DFT results

r²SCAN + spin-orbit coupling predicts that holes in Zr2TiPd4Sb4 (I-42m) (remark: The undoped crystal's own electrons and holes change the coefficient by 10 μV/K or more up to 10¹⁸ per cm³ at 600 K and up to 10¹⁹ at 900 K, and the second set's often at heavier doping and lower temperature too. Those values hang on the gap, and on giving electrons and holes the same relaxation time. HSE06 gives these bands a gap of 0.79 eV) has a (PF/τ)_max (300 K) of 10 ×10¹⁰ W/(m K² s), a (PF/τ)_max (600 K) of 30 ×10¹⁰ W/(m K² s) and a (PF/τ)_max (900 K) of 49 ×10¹⁰ W/(m K² s).

r²SCAN+U gives CrMoSiO₆ (P4₂nm, #102) (T = 600 K) an upper cut-off frequency enclosing 50% of the integrated spectral thermal conductivity κ(ω) for 100 nm grains of 135 cm⁻¹ and an upper cut-off frequency enclosing 90% of the integrated spectral thermal conductivity κ(ω) for 100 nm grains of 319 cm⁻¹.